According to rigid-ion Morse (force field), tetragonal Ba4O10Sn3 (space group I4/mmm) has a C44 of 48.55 GPa, a ν (Hill average) of 0.281, a speed of sound (longitudinal, polycrystalline) of 5.532 km s⁻¹, an isotropic aggregate VS of 3.053 km s⁻¹ and a ΘD (elastic) of 410.6 K.